{"compound": "wurtzite zinc(II) oxide", "system": "rhodium substituting for zinc (Rh_Zn), most stable geometry for each charge state", "method": "DD-r²SCAN", "remark": "not checked against measurements", "lowest principal value of the elastic dipole (positive if it expands the crystal) (charge +1, Fermi level at the valence band top) [eV]": 2.9, "middle principal value of the elastic dipole (positive if it expands the crystal) (charge +1, Fermi level at the valence band top) [eV]": 10.6, "highest principal value of the elastic dipole (positive if it expands the crystal) (charge +1, Fermi level at the valence band top) [eV]": 10.6}
{"compound": "monoclinic hafnium dioxide", "system": "fluorine–sulfur defect pair (F_O–S_O), most stable geometry for each charge state", "method": "DD-r²SCAN", "remark": "the pair may not be bound; not checked against measurements", "lowest principal value of the elastic dipole (positive if it expands the crystal) (charge +3, Fermi level at the valence band top) [eV]": 4.3, "middle principal value of the elastic dipole (positive if it expands the crystal) (charge +3, Fermi level at the valence band top) [eV]": 13.6, "highest principal value of the elastic dipole (positive if it expands the crystal) (charge +3, Fermi level at the valence band top) [eV]": 21.8}
{"compound": "4H-SiC", "space_group": "P63mc", "system": "P on C's site next to Ti on Si's site, in its lowest form at each charge", "method": "r2SCAN", "remark": "not checked against measurements", "lowest principal value of the elastic dipole (positive if it expands the crystal) (charge +1, Fermi level at the valence band top) [eV]": 6.8, "middle principal value of the elastic dipole (positive if it expands the crystal) (charge +1, Fermi level at the valence band top) [eV]": 29.7, "highest principal value of the elastic dipole (positive if it expands the crystal) (charge +1, Fermi level at the valence band top) [eV]": 29.7}
{"compound": "corundum (aluminium oxide)", "system": "fluorine–gallium defect pair (F_O–Ga_Al), most stable geometry for each charge state", "method": "DD-r²SCAN", "remark": "not checked against measurements", "lowest principal value of the elastic dipole (positive if it expands the crystal) (charge -1, Fermi level at the valence band top) [eV]": 13.1, "middle principal value of the elastic dipole (positive if it expands the crystal) (charge -1, Fermi level at the valence band top) [eV]": 27.7, "highest principal value of the elastic dipole (positive if it expands the crystal) (charge -1, Fermi level at the valence band top) [eV]": 31.5}
{"compound": "magnesia (MgO)", "space_group": "#225", "system": "titanium–vacancy defect pair (Ti_Mg–V_Mg), most stable geometry for each charge state", "method": "DD-r²SCAN", "remark": "the supercell may bias an open shell's anisotropy; not checked against measurements", "lowest principal value of the elastic dipole (positive if it expands the crystal) (charge -2, Fermi level at the valence band top) [eV]": 7.7, "middle principal value of the elastic dipole (positive if it expands the crystal) (charge -2, Fermi level at the valence band top) [eV]": 9.1, "highest principal value of the elastic dipole (positive if it expands the crystal) (charge -2, Fermi level at the valence band top) [eV]": 11.0}
{"compound": "monoclinic ZrO2", "space_group": "P21/c", "system": "F on O's site next to Mg on Zr's site, in its lowest form at each charge", "method": "HSE06", "remark": "not checked against measurements", "lowest principal value of the elastic dipole (positive if it expands the crystal) (charge -1, Fermi level at the valence band top) [eV]": -4.0, "middle principal value of the elastic dipole (positive if it expands the crystal) (charge -1, Fermi level at the valence band top) [eV]": -1.2, "highest principal value of the elastic dipole (positive if it expands the crystal) (charge -1, Fermi level at the valence band top) [eV]": 2.9}
{"compound": "monoclinic gallia", "system": "iron–lithium defect pair (Fe_Ga–Li_Ga), most stable geometry for each charge state", "method": "r2SCAN", "remark": "the supercell may bias an open shell's anisotropy; not checked against measurements", "lowest principal value of the elastic dipole (positive if it expands the crystal) (charge 0) [eV]": -2.5, "middle principal value of the elastic dipole (positive if it expands the crystal) (charge 0) [eV]": 0.0, "highest principal value of the elastic dipole (positive if it expands the crystal) (charge 0) [eV]": 1.2}
{"compound": "rutile GeO2", "space_group": "P42/mnm", "system": "Ir on Ge's site, in its lowest form at each charge", "method": "DD-r²SCAN", "remark": "not checked against measurements", "lowest principal value of the elastic dipole (positive if it expands the crystal) (charge -1, Fermi level at the valence band top) [eV]": 7.6, "middle principal value of the elastic dipole (positive if it expands the crystal) (charge -1, Fermi level at the valence band top) [eV]": 13.4, "highest principal value of the elastic dipole (positive if it expands the crystal) (charge -1, Fermi level at the valence band top) [eV]": 17.6}